| Compound | Functional | Remark | Distance to the nearest W atom (at its lowest site) [Å] | Height above the clean surface's outermost atom (at its lowest site) [Å] | Bader charge (at its lowest site) [e] | Magnitude of its Hirshfeld spin moment (at its lowest site) [μB] |
|---|---|---|---|---|---|---|
| single copper adatom on W(110) whose surface layer is a quarter Ta | r²SCAN+rVV10 | the added element's arrangement is assumed | 2.52 | 1.80 | -0.27 | 0.00 |